Simulation summary

Formula & Space group & System & Method & Remark & Result \\
\hline
HgTeCl & P$\bar{1}$ & 2D sheet, 4L & rVV10 & - & electron effective mass 0.14 m_e \\
Ga$_6$AlAsSb$_6$ & R3m & neutral oxygen interstitial, cell size N$_{atoms}$ = 42 & DFT (r2SCAN) & - & largest shift of a host atom 0.651 Å \\
TiIr$_2$In & I4/mmm & titanium-site hafnium, dopant: Hf, 12.5% & rev-vdW-DF2 & - & density of states within about 0.4 eV of the Fermi level 0.305 states/eV per atom \\
CaLaZnIn & F$\bar{4}$3m & indium-site lead, 1/8 substitution & r²SCAN+SOC & - & density of states within about 0.4 eV of the Fermi level 0.547 states/eV per atom \\
CoSn$_4$(110) slab & Ccce & 10.9 Å thick film & hybrid DFT (HSE06) & - & density of states within about 0.2 eV of the Fermi level 0.308 states/eV per atom \\
Li3MgAl4 & P-4m2 & Ag substituting for Li (14-fold site), 1 in 12 & PET-OMat-S (machine-learned potential) & - & substitution energy -0.12 eV \\
Ga$_5$P$_4$Sb & Cm & gallium-site cadmium (site 3 of 5), 1/15 substitution & hybrid DFT (HSE06) & doubtful: it includes the strain energy of another functional's geometry & substitution energy 1.08 eV \\
Cu$_2$GeSSe$_2$ & Cm & germanium-site antimony, 1/5 substitution & SG4 & - & density of states within about 0.4 eV of the Fermi level 0.297 states/eV per atom \\
KVN2 & I41/amd & - & DD-PBE0 & - & calculated band gap 0.84 eV \\
BaSr(311) slab & Fd$\bar{3}$m & 11.5 Å thick film & MACE-MPA-0 (machine-learned potential) & - & surface energy 0.30 J/m2 \\
IrPt$_2$Al$_3$ & Fmmm & aluminum-site germanium (next to 4 Al, 2 Ir and 6 Pt), 1/12 substitution & rev-vdW-DF2 & doubtful: it includes the strain energy of another functional's geometry & substitution energy 2.16 eV \\
CsVSe2 & C2/c & (001) surface, 8.0 Å film & DFT (LDA) & doubtful: it includes the strain energy of another functional's geometry & surface energy 0.64 J/m2 \\
W$_3$Mo$_3$Ru$_7$ & R3m & neutral molybdenum-site vacancy (next to 2 Mo and 6 Ru), 52-atom cell, chemical potentials of the pure elements & optPBE-vdW & doubtful: it includes the strain energy of another functional's geometry & formation energy 2.57 eV \\
Mg$_2$NiBr$_6$ & C2/m & 2D sheet, 2L & rVV10 & - & electron effective mass 1.99 m_e \\
Co$_2$Ag(10$\bar{1}$1) slab & P$\bar{3}$m1 & 8.9 Å thick film & MACE-MPA-0 (machine-learned potential) & - & surface energy 1.17 J/m2 \\
Nb$_5$Co$_4$Ru$_2$Pt & Imm2 & - & HISS & doubtful: it includes the strain energy of another functional's geometry & energy of mixing from Nb5Ru6Pt and Nb5Co6Pt in the Immm structure -29.71 meV/atom \\
ScZr$_5$Ru$_4$ & P4/mmm & - & PET-OMat-S (machine-learned potential) & - & lowest optical phonon at the zone centre (negative if imaginary) 48.59 cm⁻¹ \\
CaSn$_2$S$_3$(110) slab & I4/mmm & 8.6 Å thick film & r²SCAN+SOC & doubtful: the reference from which the result counts may be unsound & surface energy 0.34 J/m2 \\
RhNiCuZn(110) slab & F$\bar{4}$3m & 4.1 Å thick film & r²SCAN+rVV10 & - & density of states within about 0.2 eV of the Fermi level 0.797 states/eV per atom; spin polarisation near the Fermi level -53.03 %; largest spin moment on one atom 0.716 μB \\
Ti3Ga & Pm-3m & (111) surface, 13.7 Å film & r²SCAN+SOC & - & surface energy 2.01 J/m2 \\
L12 Pt$_3$In(111) slab & Pm$\bar{3}$m & 9.2 Å thick film & PBEsol+SOC & doubtful: it includes the strain energy of another functional's geometry & surface energy 1.57 J/m2 \\
NaTeAsO5 & P-1 & - & DFT (PBEsol) & - & volume 14.6 Å³/atom \\
WCo$_2$Ni(100) slab & I$\bar{4}$m2 & 7.1 Å thick film & DFT (LDA) & - & density of states within about 0.2 eV of the Fermi level 1.369 states/eV per atom; spin polarisation near the Fermi level -26.61 %; largest spin moment on one atom 1.443 μB \\
Al$_2$PAs & Pmn2$_1$ & - & hybrid DFT (HSE06) & - & volume 21.6 Å³/atom \\
Y$_3$PtZn$_3$Si$_2$(10$\bar{1}$0) slab & P$\bar{6}$2m & 17.6 Å thick film & MS1 & - & density of states within about 0.2 eV of the Fermi level 0.390 states/eV per atom \\
MgAu$_2$Ga & P6$_3$/mmc & - & DFT (PBEsol) & - & formation energy -0.45 eV/atom \\
Mg$_5$YAg$_6$(001) slab & P2/m & 21.3 Å thick film & DFT (r2SCAN) & - & mean distance to the nearest neighbour 2.855 Å; distance between the film's outermost nuclei 19.16 Å; shortest distance between two atoms 2.766 Å \\
TiCoNi$_2$Al$_2$(010) slab & Cmmm & 18.6 Å thick film & DFT (PBEsol) & - & calculated band gap 0.00 eV \\
NpAs$_2$ & P4/nmm & neutral neptunium-site vacancy, cell size N$_{atoms}$ = 24 & MVS & - & density of states within about 0.4 eV of the Fermi level 0.579 states/eV per atom; spin polarisation near the Fermi level 19.07 %; largest spin moment on one atom 3.096 μB \\
Mg$_2$ZnO$_3$(010) slab & Ama2 & 7.9 Å thick film & DFT (LDA) & doubtful: it includes the strain energy of another functional's geometry & surface energy 0.92 J/m2 \\
RbAg$_2$AuSe$_2$ & C2/m & - & AM05 & - & electron effective mass 0.38 m_e \\
FeCo2Ga & Fm-3m & Cd substituting for Co, 1 in 16 & DFT (r2SCAN) & - & lattice constant a 5.741 Å; mean distance from the doped site to its 8 nearest neighbours 2.617 Å; change in volume per atom 3.748 % \\